Calculated properties

formula & method & ρ$_{calc}$ [g/cm3] & energy above the lowest-energy combination of other phases [meV/atom] & atomisation energy per atom [eV per atom] & D(E$_F$) [per eV per atom] & experiment \\
\hline
Chevrel-phase Mo$_3$S$_4$ & r²SCAN & 5.11 & 51 & 4.89 & 0.58 & density = 5.2 g/cm³ (X-ray density from lattice parameters) \\